orthorhombic CdZn3SeS2Te (Imm2, orthorhombic) by vdW-DF2 (remark: doubtful: it includes the strain energy of another functional's geometry) => energy of mixing from CdZn3Se3Te and CdZn3S3Te in the Imm2 structure 0.835 meV/atom
Hf2ZrC2N (P-3m1), (11-20) surface, 4.9 Å film by r²SCAN => work function 3.4 eV
Li2PbO3, (010) film, about 14 Å thick, with Cr for the outermost Pb by HSE06 => calculated band gap 2.3 eV
Ti4VGe3 (C2/c), Mo substituting for V, 1 in 4 by HSE06 => substitution energy 0.3 eV
tetragonal Cs2TaSBr5 (I4mm, tetragonal), I-on-Br substitution (site 2 of 2), site fraction 1/20 by PET-OMat-S (machine-learned potential) => substitution energy 0.7 eV
trigonal SrCoAsO6 (P312, trigonal), (11-20)-oriented surface, 4.9 Å thin film by PBEsol+SOC => largest spin moment on one atom 1.104 μB, largest orbital moment on one atom, in size 0.012 μB
tetragonal Sc3Ru2Au (P4/mmm, tetragonal), neutral antisite Au on the Ru sublattice, calculated in a cell of 24 atoms by r²SCAN => density of states within about 0.4 eV of the Fermi level 0.431 states/eV per atom
tetragonal YCuOSe (P4/nmm, tetragonal), (100)-oriented surface, 7.7 Å thin film by PBEsol => ionization energy 3.6 eV
trigonal La6RhSb2 (P31m, trigonal), neutral interstitial N, calculated in a cell of 27 atoms by r²SCAN => largest shift of a host atom 0.841 Å
hexagonal Sc4C2SSe (P-6m2, hexagonal) by PBEsol => density of states within about 0.4 eV of the Fermi level 0.114 states/eV per atom
orthorhombic Cd4Zn3Te7 (Imm2, orthorhombic) by HSE06 => lattice constant a 4.502 Å, lattice constant b 4.502 Å, lattice constant c 44.94 Å
orthorhombic ScRhSi3 (Cmmm, orthorhombic), (100)-oriented surface, 3.9 Å thin film by HSE06 => density of states within about 0.2 eV of the Fermi level 0.440 states/eV per atom
Pb4Cd2S3Se3 (C2/m), (010) surface, 18.5 Å film by PET-OMat-S (machine-learned potential) => surface energy 0.3 J/m2
tetragonal In2Ga3Sb5 (I-4m2, tetragonal), (100)-oriented surface, 8.9 Å thin film by PBEsol+D3 => electron affinity 3.9 eV
monoclinic TaCoTe2 (P2_1/c, monoclinic), P-on-Te substitution (5-fold site), site fraction 1/16 by r2SCAN+D3(BJ) => lattice constant a 8.200 Å, lattice constant b 6.224 Å, lattice constant c 7.683 Å, mean distance from the doped site to its 5 nearest neighbours 2.393 Å, change in volume per atom -1.541 %
CuPd6AuSn4 (P-3m1), (10-10) surface, 3.9 Å film by r²SCAN => work function 4.5 eV
rhombohedral Sr4CaAl9 (R-3m, rhombohedral), neutral Ca self-interstitial, calculated in a cell of 28 atoms by HSE06 => density of states within about 0.4 eV of the Fermi level 0.354 states/eV per atom
orthorhombic silver aluminum disulfide (Pna2_1, orthorhombic), (010)-oriented surface, 15.7 Å thin film by HSE06 => mean distance to the nearest neighbour 2.305 Å, distance between the film's outermost nuclei 14.98 Å, shortest distance between two atoms 2.129 Å
tetragonal FePt2 (I4/mmm, tetragonal), (001)-oriented surface, 17.0 Å thin film by LDA (remark: doubtful: it includes the strain energy of another functional's geometry) => surface energy 2.3 J/m2
tetragonal TiPd2Sb (P4/mmm, tetragonal), Ge-on-Sb substitution, site fraction 1/8 by PBEsol => substitution energy 0.1 eV
rhombohedral Mg2Cd2Se3Te (R3m, rhombohedral), neutral interstitial Cu, 32 atoms per supercell, pure elements as reference by HSE06 (remark: doubtful: it includes the strain energy of another functional's geometry) => formation energy 1.9 eV
orthorhombic YNi3AlTl (Imma, orthorhombic) by LAK => density of states within about 0.4 eV of the Fermi level 0.776 states/eV per atom
RbZn2BO3Br2 (R32), neutral B vacancy, 36-atom cell by r2SCAN+D3(BJ)-ATM => calculated gap between filled and empty levels 1.252 eV
tetragonal CrPdAg2 (P4/mmm, tetragonal) by SevenNet-l3i5 (machine-learned potential) (remark: doubtful: it relaxed to a cell whose proportions differ from the given one's by over 8%) => shear modulus (Hill average) 37.12 GPa, Young's modulus (Hill average) 99.07 GPa, elastic constant C11 131.3 GPa, elastic constant C12 88.02 GPa, elastic constant C13 87.23 GPa, elastic constant C33 112.8 GPa
CuInTe2 (I-42d), Li substituting for In, 1 in 8 by r²SCAN => lattice constant a 6.195 Å, lattice constant c 12.47 Å, mean distance from the doped site to its 4 nearest neighbours 2.726 Å, change in volume per atom -1.386 %
hexagonal TaNb2VN4 (P-6m2, hexagonal) by r²SCAN (remark: doubtful: it includes the strain energy of another functional's geometry) => formation energy -1.3 eV/atom
trigonal TaTi2SnSe8 (P3m1, trigonal), Bi-on-Ti substitution (site 2 of 2), 25% Bi doping by r2SCAN+D3(BJ) => lattice constant a 3.652 Å, lattice constant c 24.75 Å, mean distance from the doped site to its 6 nearest neighbours 2.816 Å, change in volume per atom 3.443 %
tetragonal CuRh2O4 (I4_1/amd, tetragonal), Cl-on-O substitution, site fraction 1/16 by BEEF-vdW => density of states within about 0.4 eV of the Fermi level 0.770 states/eV per atom, spin polarisation near the Fermi level -15.86 %, net spin moment of the cell 2.283 μB, largest spin moment on one atom 0.239 μB
monoclinic KCr5Se8 (C2/m, monoclinic), neutral vacancy on the Se sublattice (site 4 of 4), calculated in a cell of 28 atoms by HSE06 => calculated widest gap near the Fermi level 0.495 eV, calculated gap between filled and empty levels 0.495 eV, net spin moment of the cell 32 μB, largest spin moment on one atom 3.615 μB
trigonal Cd2HgSeTe2 (P3m1, trigonal), neutral interstitial H, calculated in a cell of 36 atoms by HSE06 => calculated widest gap near the Fermi level 0.450 eV, calculated gap between filled and empty levels 0.000 eV
MgRuNiGa (F-43m), (110) surface, 6.3 Å film by PBEsol => surface energy 1.8 J/m2
cubic TiFe7 (Im-3m, cubic) by r2SCAN+rVV10 (remark: doubtful) => density of states within about 0.4 eV of the Fermi level 0.727 states/eV per atom, spin polarisation near the Fermi level -52.14 %, largest spin moment on one atom 2.654 μB